{"formula": "C40 TaSi₂", "case": "ε_biax = -2.25% in the (11-20) plane, all other strains zero", "xc": "PBEsol", "density of states within about 0.2 eV of the Fermi level [states/eV per atom]": 0.317, "energy relative to the unstrained cell [meV/atom]": 25.57, "mean in-plane stress, positive in tension [GPa]": -13.43}